{"formula": "monoclinic MnGaLi₂Se₄", "sg": "P2/m", "xc": "PET-OMat-S (machine-learned potential)", "formation enthalpy [eV/atom]": -0.75}
{"formula": "monoclinic Sn₄Ag₂Cu", "sg": "C2/m", "xc": "optPBE-vdW", "formation enthalpy [eV/atom]": 0.03}
{"formula": "CdSb2SeSCl2", "sg": "Cm", "xc": "DFT (PBEsol)", "formation enthalpy [eV/atom]": -0.41}
{"formula": "RbKGeF6", "sg": "P312", "xc": "HSE06 hybrid DFT", "formation enthalpy [eV/atom]": -2.85}
{"formula": "monoclinic IrRb₄O₄", "sg": "C2/m", "xc": "DFT (PBEsol)", "formation enthalpy [eV/atom]": -1.22}
{"formula": "orthorhombic PdPtCoCu", "sg": "Pmmm", "xc": "DFT-LDA", "remark": "doubtful: it includes the strain energy of another functional's geometry", "formation enthalpy [eV/atom]": 0.03}
{"formula": "AgO", "sg": "P21/c", "xc": "DFT (PBEsol)", "remark": "doubtful: two programs disagree under PBEsol", "formation enthalpy [eV/atom]": -0.14, "measured": "formation enthalpy = -24.3 kJ/mol for Ag2O2, or -0.063 eV/atom (single crystal, 298 K)"}
{"formula": "orthorhombic Zn₂NiIr₂Zr₃Mg", "sg": "Amm2", "xc": "DFT (PBEsol)", "formation enthalpy [eV/atom]": -0.56}
{"formula": "monoclinic InLaSr₂Te₄", "sg": "P2/m", "xc": "DFT (PBEsol)", "formation enthalpy [eV/atom]": -1.33}
{"formula": "orthorhombic CdAg₂GeS₂Se₂", "sg": "Fmm2", "xc": "MS2", "remark": "doubtful: it includes the strain energy of another functional's geometry", "formation enthalpy [eV/atom]": -0.27}
{"formula": "Cu3AgO4", "sg": "Cmmm", "xc": "MACE-MPA-0 (machine-learned potential)", "formation enthalpy [eV/atom]": -0.59}
{"formula": "tetragonal Cr₂Sc₂Pb₃As₂O₅", "sg": "I4/mmm", "xc": "SOGGA", "remark": "doubtful: it includes the strain energy of another functional's geometry", "formation enthalpy [eV/atom]": -1.47}
{"formula": "hexagonal Al₃Pt", "sg": "P6₃/mmc", "xc": "HSE06 hybrid DFT", "formation enthalpy [eV/atom]": -0.60}
{"formula": "CaCu4P2", "sg": "P42/mnm", "xc": "r2SCAN meta-GGA", "formation enthalpy [eV/atom]": -0.51}
{"formula": "rhombohedral GaSc₃Se₃S₃", "sg": "R3", "xc": "HSE06 hybrid DFT", "formation enthalpy [eV/atom]": -1.59}
{"formula": "trigonal In₄NP₂Sb", "sg": "P3m1", "case": "30% unlike-species pairs, P3m1 ordering", "xc": "MACE-MPA-0 (machine-learned potential)", "formation enthalpy [eV/atom]": 0.03}